compound	symmetry	system	functional	remark	energy relative to the Cm ordering with 42% unlike pairs [meV per atom]
monoclinic ordered CdSe0.25Te0.75	Cm	Cm order with 46% unlike pairs	LAK	doubtful: it includes the strain energy of another functional's geometry	-2.769
orthorhombic ordered AlP0.25As0.75	Amm2	-	PET-OMAD-S (machine-learned potential)	-	1.560
In4AsP3	Cc	-	GGA-PBE	-	-0.555
monoclinic Nb3AsP2	Cm	Cm order with 25% unlike pairs	SevenNet-0 (machine-learned potential)	-	-7.369
AlGa3As4	Cc	-	GFN1-xTB (tight binding)	-	-0.232
GaAl3As4	Cc	-	GFN1-xTB (tight binding)	-	-0.073
SnSi3Ge4	Cc	-	PW91	doubtful: it includes the strain energy of another functional's geometry	-4.879
Ga3AlSb4	Pm	-	PET-OMAD-S (machine-learned potential)	-	-0.013
monoclinic ordered In0.75Al0.25As	Cc	-	PET-OMat-S (machine-learned potential)	-	0.029